First-principles data

| compound | symmetry | system | method | remark | result |
|---|---|---|---|---|---|
| Q³ α-cristobalite SiO2(101) surface (4.9 SiOH nm⁻²) | - | band of the O-H stretch of OH bonded to Hf and Si (one mode per cell) at the reacting site before the step Hf-O-H* + Zr(NMe2)4 → Hf-O-Zr(NMe2)3* + HNMe2 (earlier: HfCl4 binds at O-H and loses Cl as HCl, then H2O replaces the grafted group's Cl with OH, releasing HCl (three times)), 1.6 nm² cell | DFT-PBEsol | such values missed their lab check in r2SCAN+rVV10 | band position (harmonic approximation) 3541 cm⁻¹ |
| bare ruthenium (0001) substrate | - | band of the N-C stretch of CH2 bonded to N and Ru (mixed with the N-C stretch of CH3 bonded to N; one mode per cell) at the reacting site after the step NMe2* → MeN=CH2* + H* (earlier: NMe2 is adsorbed alone), 1.0 nm² cell | rev-vdW-DF2 | such values missed their lab check in r2SCAN+rVV10; the product may have lower forms | band position (harmonic approximation) 907 cm⁻¹ |
| Si(100)-(2×1) surface made up of H–Si–Si–NH2 dimers with all NH2 groups on one side of the row | - | band of the wag of NH2 bonded to Hf and Si (mixed with the C-C stretch of CH3 bonded to C; N-C stretch of CH2 bonded to C and N; one mode per cell) at the reacting site after the step N-H* + Hf(NEtMe)4 → N-Hf(NEtMe)3* + HNEtMe, 1.2 nm² cell | r2SCAN+rVV10 | the product may have lower forms | band position (harmonic approximation) 879 cm⁻¹ |
| 3C-SiC | - | nitrogen interstitial defect (N_{i}), 3C polytype, charge 0, C2v symmetry, local vibrational mode: the 3rd highest of 4 | PBEsol at r2SCAN's lattice | - | harmonic wavenumber ν̃ 1010 cm⁻¹ |
| OH-covered monoclinic HfO2(-111) (2.3 terminal OH nm⁻², 2.3 bridging OH nm⁻²) | - | band of the Hf-O stretch of OH bonded to Hf (one mode per cell) at the reacting site after the step O-H* + RuCp2 → O-Ru(C5H5)* + CpH, 1.3 nm² cell | rev-vdW-DF2 | such values missed their lab check in r2SCAN+rVV10; the product may have lower forms; less sure, as it couples to atoms that were held | band position (harmonic approximation) 533 cm⁻¹ |
| amorphous InGaZnO4 with 6.9 OH per nm² | - | band of the skeletal bend at C bonded to three C and N (mixed with the rock of CH3 bonded to C; the 2nd highest in wavenumber of 3 such; one mode per cell) at the reacting site before the step O-H* + O-SiH2(NHtBu)* → (O)2SiH2* + tBuNH2 (earlier: SiH2(NHtBu)2 binds at O-H and loses NHtBu as tBuNH2), 1.2 nm² cell | DFT-PBEsol | such values missed their lab check in r2SCAN+rVV10; one small patch, and a learned potential made the glass | band position (harmonic approximation) 377 cm⁻¹ |
| bare Mo(110) | - | band of the C-H stretch of CH bonded to two C and two Mo (the higher in wavenumber of 2 such; one mode per cell) at the reacting site after the step C5H5* → C5H4* + H* (earlier: Cp is adsorbed alone), 1.1 nm² cell | r2SCAN+rVV10 | such values missed their lab check in r2SCAN+rVV10; the product may have lower forms | band position (harmonic approximation) 2905 cm⁻¹; anharmonic wavenumber ν̃_anh (Morse approximation) 2753 cm⁻¹; vibrational wavenumber in the harmonic approximation with hydrogen exchanged for deuterium 2152 cm⁻¹ |
| 2H-WS2 | - | pair made of nitrogen incorporated on the sulfur sublattice and a hydrogen interstitial defect (N_{S}–H_{i}), 2H polytype, at the measured lattice, charge 0, C3v symmetry, local vibrational mode: the highest of 4, mainly a stretch of N-H | DFT-PBEsol | - | harmonic wavenumber ν̃ 3358 cm⁻¹ |
| GaN | - | pair made of magnesium incorporated on the gallium sublattice and a beryllium interstitial defect (Mg_{Ga}–Be_{i}), charge +1, Cs symmetry, local vibrational mode: the highest of 8 | RPBE at r2SCAN's lattice | - | harmonic wavenumber ν̃ 862 cm⁻¹ |
| hydroxylated alpha-Al2O3 (0001) carrying 15.3 × 10¹⁴ bridging OH/cm² | - | band of the Si-O stretch of O bonded to two Al and Si (one mode per cell) at the reacting site after the step O-H* + SiPh(OMe)3 → O-SiPh(OMe)2* + MeOH, 1.4 nm² cell | DFT-PBEsol | such values missed their lab check in r2SCAN+rVV10; the product may have lower forms | band position (harmonic approximation) 952 cm⁻¹ |
| bare iridium (111) substrate | - | band of the symmetric C-H stretch of CH3 bonded to C (the lower in wavenumber of 2 such; one mode per cell) at the reacting site after the step ZnEt2 → ZnEt* + Et*, 1.0 nm² cell | rev-vdW-DF2 | such values missed their lab check in r2SCAN+rVV10; the product may have lower forms | band position (harmonic approximation) 2866 cm⁻¹ |
| InP | - | pair made of carbon incorporated on the phosphorus sublattice and selenium incorporated on the phosphorus sublattice (CP–SeP), charge 0, Cs symmetry, local vibrational mode: the 2nd highest of 3 | DFT-r2SCAN | - | harmonic wavenumber ν̃ 531 cm⁻¹; harmonic frequency calculated in the 64-atom host supercell with one k-point 538 cm⁻¹; harmonic LVM frequency (defect carbon as ¹³C instead of ¹²C) 511 cm⁻¹ |
| cubic Y2O3 | - | pair made of silicon incorporated on the yttrium sublattice and zirconium incorporated on the yttrium sublattice (SiY–ZrY), charge 0, C1 symmetry, local vibrational mode: the 3rd highest of 3 | PBEsol at r2SCAN's lattice | its lab check passed, but had no case like this | harmonic wavenumber ν̃ 671 cm⁻¹ |
| cubic diamond (C) | - | pair made of a substitutional magnesium dopant and a carbon interstitial (Mg_{C}–C_{i}), charge -2, C1 but nearly Cs symmetry, local vibrational mode: the highest of 2 found about its light atoms, mostly of atoms other than the defect's C | PBEsol at r2SCAN's lattice | the defect has a further local mode, which wasn't calculated | harmonic wavenumber ν̃ 1600 cm⁻¹ |
| β-Si3N4(0001) with 6.0 NH2 and 6.0 NH per nm² | - | band of the Si-N stretch of NH2 bonded to Si (mixed with the motion of the slab's own bonds; 4 modes per cell) at the reacting site before the step N-H* + Hf(MeCp)2Me(OMe) → N-Hf(MeCp)2(OMe)* + CH4, 1.5 nm² cell | DFT-PBEsol | such values missed their lab check in r2SCAN+rVV10 | ω_harm (intensity-weighted mean) 827 cm⁻¹ |
| hexagonal La2O3 | P-3m1 | Si on La's site next to a vacancy of La, charge -2, C1 but nearly Cs symmetry, local vibrational mode: the 2nd highest of 5, mainly a stretch of O-Si | RPBE at r2SCAN's lattice | its lab check passed, but had no case like this | harmonic wavenumber ν̃ 803 cm⁻¹ |